diamond cubic Si (Fd-3m), Al on Si's site next to interstitial Fe, net spin 4 μB at charge +1 and 3 μB at charge 0; r²SCAN (remark: one charge would lose its carrier to a band; such energies were too low in their lab check); vertical emission energy if radiative (electron capture at charge +1) 0.69 eV; vertical photoionization energy (hole release from charge +1) 0.08 eV
hexagonal lanthanum oxide, carbon substitutional on oxygen (CO), μ_tot(q = +4) = 0 μB, μ_tot(q = +3) = 1 μB, q = +4 in a metastable atomic configuration; HSE (remark: one charge is never the lowest (negative U); such energies were too low in their lab check); vertical emission energy if radiative (electron capture at charge +4) 1.27 eV; vertical photoionization energy (electron release from charge +3) 3.85 eV
monoclinic HfO2 (P21/c), interstitial Ni, net spin 0 μB at charge +2 and 1 μB at charge +1; HISS (remark: a lower electronic state was found; the host also self-traps holes; such values missed their lab check); vertical emission energy if radiative (hole capture at charge +1) 1.75 eV; vertical photoionization energy (hole release from charge +2) 4.70 eV
ordered Hf0.5Zr0.5O2 (Pc), yttrium substitutional on zirconium next to an interstitial hydrogen atom (Y(Zr)–H(i)), μ_tot(q = 0) = 0 μB, μ_tot(q = -1) = 1 μB; HSE (remark: one charge is never the lowest (negative U); the host also self-traps holes; such energies were too low in their lab check); vertical emission energy if radiative (hole capture at charge -1) 4.23 eV